Crystal; Case; Functional; Remark; Result
amorphous Al2O3 bearing 7.2 fluorine atoms per square nanometer; "surface Al atom (bonded to F and 4 O, and to F of the adsorbate; 1.6 Å below the adsorbate-free surface's top heavy atom) beside intact adsorbed ClF3, coverage 0.90 per nm²"; HSE06 ΔSCF on r2SCAN+rVV10 geometries; "its lab check passed, but had no case like this; one small patch, and a learned potential made the glass; the surface is metastable, as it has a lower form; partly dissociated, with a bond stretched by over 18%; a bond of the surface opens"; ΔEB(Al 2p3/2) relative to the substrate line 0.59 eV
fluorinated monoclinic HfO2(-111) with a surface F density of 18.3 × 10¹⁴ cm⁻²; "Al atom (in CH3Al; bonded to C, and to 3 F of the surface) of reacted AlMe3 (split into CH3Al (on F) and C2H6 (with no bond to the surface)), coverage 0.76 per nm²"; r2SCAN ΔSCF on r2SCAN+rVV10 geometries; "not checked against measurements; the surface is metastable, as it has a lower form; other products may be lower"; "Al 2p3/2 binding energy shift relative to Al bonded to 3 C in gas-phase trimethylaluminum 3.15 eV; initial-state part of the Al 2p3/2 shift (relative to Al bonded to 3 C in gaseous AlMe3) 3.81 eV; final-state (screening) part of the Al 2p3/2 shift (relative to Al bonded to 3 C in gaseous AlMe3) -0.66 eV"